When monoclinic Hf2O3Se [P2_1] is calculated with r²SCAN+rVV10, the net moment is 0.00 μB/atom.